Simulation summary

The vacancy-O pair (VSi–OC) in 4H-SiC (P6₃mc) (4H polytype, charge -1, spin 1/2, on the hexagonal site of C and the quasi-cubic site of Si, about C1 symmetry, nucleus: C with 3 Si at 1.83 to 1.84 Å, with the most spin) was studied in DD-PBE0 on HSE06 geometries, where its isotropic HFCC for ¹³C equals 109 MHz, its ¹³C anisotropic hyperfine parameter b (A∥ = a + 2b) equals 55.6 MHz and its N↑ − N↓ in the atom's Voronoi cell equals 0.638 electrons.

Within r²SCAN on HSE06 geometries, a monovacancy (VC) in cubic diamond (C) (charge +1, spin 1/2, about C2v symmetry, nucleus: C with 4 C at 1.53 to 1.55 Å, 2.42 Å from the atom with the most spin, mean of 2 alike) (remark: in a test radical the isotropic part was over 25% off the all-electron value) is found to have an isotropic HFCC for ¹³C of 29.6 MHz and a ¹³C anisotropic hyperfine parameter b (A∥ = a + 2b) of 4.35 MHz.

Within HSE, the C-B pair (Cᵢ–B_Si) in diamond cubic Si (Fd3̄m) (charge 0, spin 1/2, about C2v symmetry, nucleus: C with 1 B at 1.47 Å and 2 Si at 1.87 Å, part of the defect and with the most spin) is found to have an isotropic HFCC for ¹³C of 58.6 MHz, a ¹³C anisotropic hyperfine parameter b (A∥ = a + 2b) of 50.2 MHz, a N↑ − N↓ in the atom's Voronoi cell of 0.560 electrons, a s-orbital spin population in the atom's PAW sphere of 0.018 electrons and a PAW-sphere p spin population of the atom of 0.282 electrons.

A C substitutional on O (CO) in B1 MgO (charge +3, spin 1/2, about Cs symmetry, nucleus: C with 2 O at 1.43 Å and 4 Mg at 1.97 to 2.40 Å, part of the defect and with the most spin) was studied in DD-PBE0 on HSE06 geometries (remark: this charge is never the stable one), where its isotropic HFCC for ¹³C equals 128 MHz, its ¹³C anisotropic hyperfine parameter b (A∥ = a + 2b) equals 77.2 MHz and its N↑ − N↓ in the atom's Voronoi cell equals 0.632 electrons.